Computed values

formula, system, functional, "shortest N-Rh distance (adsorbate N, surface Rh) [Å]"
atomic N adsorbed on Rh(111) precovered with 7.9 NH per nm², 1.01 nm² cell, rev-vdW-DF2, 1.88